Calculated properties

Within DFT-LDA, the orthorhombic ZrTiSi4(010) surface in Amm2, #38 (7.1 Å thick) is found to have an electronic density of states near the Fermi level (within about 0.2 eV) of 0.656 states/eV per atom.

Within r2SCAN meta-GGA, the (110) surface of galena (PbS) in Fm-3m (8.5 Å film) (remark: doubtful: it includes the strain energy of another functional's geometry) is found to have a surface energy σ of 0.29 J m⁻².

Within PBE+D3(BJ), the Nb(Ta) defect in trigonal TaMoS2Se2 in P3m1, #156 (1 out of 4) is found to have a substitution energy of -0.09 eV.

HfZrTi2Mo2N6 in Pm was studied in DFT (PBE), where its electronic density of states near the Fermi level (within about 0.4 eV) equals 0.362 states/eV per atom and its ZrTiMoN3–HfTiMoN3 mixing energy (Pm endmembers as reference) equals 0.240 meV atom⁻¹.

A free-standing 2D crystal of rhombohedral BiSbSeTe2 in R3m, #160 (1L) was studied in PBE0@PBE, where its calculated minimum direct band gap equals 1.997 eV.

the orthorhombic GeSi5(100) surface in Imm2, #44 (film thickness: 5.8 Å, termination: H) was studied in DFT (PBEsol), where its calculated minimum direct band gap equals 1.465 eV.

Within PBE+D4, rhombohedral In3GaC6N12 in R3, #146 is found to have a mh* (harmonic average over directions) of 1.966 m_0.

Within DFT (PBE), monoclinic HfZrO4 in P21, #4 is found to have a CBM effective mass of 1.51 m_0.

The neutral V(Ga) defect (site 3 of 6) in orthorhombic Ga6PAs3Sb2 in Pmm2, #25 (24-atom cell, chemical potentials of the pure elements) was studied in PBE+D3 (remark: doubtful: it includes the strain energy of another functional's geometry), where its formation enthalpy equals 3.32 eV.

Within r2SCAN meta-GGA, the S(Sb) defect in rhombohedral InAlPSb in R3m, #160 (1 out of 7) is found to have an a-axis length of 4.233 Å, a lattice parameter c of 20.96 Å, an avg. dopant–NN distance (4 neighbors) of 2.565 Å and a change in average atomic volume of -1.333 %.

vacancy-ordered double perovskite Rb2PtCl6 in Fm-3m, #225 was studied in HSE06@PBE, where its calculated bandgap equals 3.31 eV.

Within r2SCAN+D3(BJ), 4H-PbI2 is found to have a mh* (harmonic average over directions) of 1.042 m_0.

Within DFT (PBEsol), the rhombohedral W4Re(0001) surface in R-3m, #166 (13.6 Å thick) is found to have a calculated bandgap of 0.00 eV.

the orthorhombic CdHgZnTe3(100) surface in Imm2, #44 (9.0 Å thick) was studied in r2SCAN meta-GGA, where its surface energy σ equals 0.23 J m⁻².

Within r2SCAN+rVV10, a free-standing 2D crystal of monoclinic SnPtS2Se2 in Pm, #6 (1L) (remark: doubtful) is found to have an ionization potential (IP) of 5.72 eV.

the face-centered cubic Pd(001) surface (13.6 Å thick) was studied in PET-MAD-S 1.6 (machine-learned potential), where its surface energy σ equals 1.74 J m⁻². As measured, Pd (fcc, Fm-3m) has a mean surface energy of 2.1 J/m².